compound  symmetry  system  method  remark  result
(101)-oriented α-cristobalite SiO2 with surface concentrations of 2.4 × 10¹⁴ OSi(CH3)3/cm² and 2.4 × 10¹⁴ OH/cm²  -  C atom (in a molecule with no bond to the surface; bonded to O and 2 C; one of 2 alike) of intact adsorbed acetylacetone (enol), surface concentration Γ = 0.61 nm⁻²  HSE06 ΔSCF on r2SCAN+rVV10 geometries  not checked against measurements; one of several forms of this termination; at best metastable, as a reacted form is lower  C 1s binding energy shift vs. gas-phase acetylacetone (reference C bonded to O and 2 C, bond lengths to non-H atoms 1.25, 1.43 and 1.50 Å) -0.45 eV
monoclinic HfO2(-111) fluorinated to 18.3 F atoms/nm²  -  C atom (in CH3Al; bonded to 3 H and Al) of reacted AlMe3 (split into CH3Al (on F) and C2H6 (with no bond to the surface)), surface concentration Γ = 0.76 nm⁻²  r2SCAN ΔSCF on r2SCAN+rVV10 geometries  not checked against measurements; the surface is metastable, as it has a lower form; other products may be lower  C 1s CLS (reference: C bonded to 3 H and Al in TMAl gas) 1.39 eV; initial-state contribution to ΔEB(C 1s), referenced to the C site with one Al and 3 H neighbors in Al(CH3)3(g) 2.08 eV; final-state (screening) part of the C 1s shift (relative to C bonded to 3 H and Al in gaseous AlMe3) -0.69 eV
C  Fd-3m  complex of a substitutional N impurity and the H interstitial, charge 0, atom: C with 1 N at 1.45 Å and 3 C at 1.51 to 1.56 Å, 1.5 Å from the defect  PBEsol ΔSCF on r2SCAN geometries  such values missed their lab check  ΔBE(C 1s) vs. defect-free bulk 0.93 eV
(2×2)-O_fcc/Ir(111) at θ_O = 0.25  -  C atom (bonded to H, 2 C and Zr; one of 5 alike) of intact adsorbed ZrCp(NMe2)3, surface concentration Γ = 0.98 nm⁻²  PBEsol ΔSCF on r2SCAN+rVV10 geometries  not checked against measurements  core-level C 1s binding-energy shift (relative to C bonded to H, 2 C and Zr in gaseous ZrCp(NMe2)3, after adding the adsorbate-free surface's work function) 0.34 eV
hydroxylated alpha-phase Al2O3 (0001) with 15.3 × 10¹⁴ bridging OH groups per cm²  -  C atom (in C2H6In; bonded to 3 H and In; one of 2 alike) of the adsorbed product of the step O-H* + InMe3 → O-InMe2* + CH4, surface concentration Γ = 0.73 nm⁻²  HSE06 ΔSCF on r2SCAN+rVV10 geometries  not checked against measurements; the product may have lower forms  C 1s XPS chemical shift vs. gas-phase In(CH3)3 (C bonded to 3 H and In) -1.17 eV
Si(100)-(2×1), with one H on each dimer atom  -  C atom (in CO; bonded to O, and to 2 Si of the surface) of reacted CO (inserted into a surface Si-Si bond), coverage 0.85 per nm²  HSE06 ΔSCF on r2SCAN+rVV10 geometries  not checked against measurements; other products may be lower; less sure, as electrons probably drifted into a level that the hole pulls down  C 1s core-level shift with respect to O-bound C in gaseous CO -6.10 eV
bare Ru(0001)  -  C atom (bonded to 3 H and C; one of 3 alike) of intact adsorbed GaEt3, coverage 0.99 per nm²  RPBE ΔSCF on r2SCAN+rVV10 geometries  not checked against measurements; at best metastable, as a reacted form is lower  C 1s core-electron binding energy shift (ΔCEBE) from C bonded to 3 H and C in an isolated GaEt3 molecule, with the adsorbate-free slab's work function added -0.96 eV
Mo(110), with half a layer of O in threefold hollows (2×1)  -  C atom (bonded to 2 F and C, and to Mo of the surface; one of 2 alike) of intact adsorbed hexafluorobutadiene, coverage 0.89 per nm²  PBEsol ΔSCF on r2SCAN+rVV10 geometries  not checked against measurements; a bond of the surface opens  C 1s core-level shift (CLS) referenced to C with 2 F and one C as neighbors in the free C4F6 molecule, with the surface's pre-adsorption work function added -3.11 eV
β-Si3N4(0001) (6.0 NH2/nm², 6.0 NH/nm²)  -  C atom (bonded to 3 H and C; one of 3 alike) of intact adsorbed GaEt3, surface concentration Γ = 0.67 nm⁻²  r2SCAN ΔSCF on r2SCAN+rVV10 geometries  not checked against measurements  carbon 1s core-electron binding energy shift (ΔCEBE) relative to the C site bonded to 3 H and one C in gaseous Ga(C2H5)3 -1.88 eV; initial-state part of the C 1s shift (relative to C bonded to 3 H and C in gaseous GaEt3) -0.94 eV; final-state (screening) part of the C 1s shift (relative to C bonded to 3 H and C in gaseous GaEt3) -0.94 eV
clean RuAl(110) slab  -  C atom (in C2H6Al; bonded to 3 H and Al) of reacted AlMe2Cl (split into C2H6Al (on Ru) and Cl (on Al and Ru)), surface concentration Γ = 1.00 nm⁻²  r2SCAN ΔSCF on r2SCAN+rVV10 geometries  not checked against measurements; other products may be lower  shift in C 1s binding energy from that of C bonded to 3 H and Al in gas-phase dimethylaluminum chloride (DMAC), after adding the surface's pre-adsorption work function -1.85 eV; initial-state part of the C 1s shift (relative to C bonded to 3 H and Al in gaseous AlMe2Cl, after adding the adsorbate-free surface's work function) 0.19 eV; final-state (screening) part of the C 1s shift (relative to C bonded to 3 H and Al in gaseous AlMe2Cl, after adding the adsorbate-free surface's work function) -2.04 eV
4H-SiC  -  complex of substitutional As on the Si site and the N interstitial, 4H polytype, charge 0, on the Si site with 4 C at 1.89 to 1.90 Å, atom: C with 1 N at 1.42 Å, 2 Si at 1.85 to 1.86 Å and 1 As at 1.88 Å, 1.4 Å from the defect  PBEsol ΔSCF on r2SCAN geometries  such values missed their lab check  C 1s core-level shift relative to the same site in the perfect crystal 0.82 eV; C 1s XPS chemical shift vs. the mean of all carbon sites in the defect-free crystal 0.85 eV
bare NiAl(110)  -  C atom (bonded to 3 F and C; one of 2 alike) of intact adsorbed hexafluoroacetylacetone (enol), coverage 1.08 per nm²  RPBE ΔSCF on r2SCAN+rVV10 geometries  not checked against measurements  core-level C 1s binding-energy shift (relative to C bonded to 3 F and C in gaseous Hhfac, 1.34, 1.34, 1.34 and 1.52 Å from its heavy neighbours, after adding the adsorbate-free surface's work function) -2.74 eV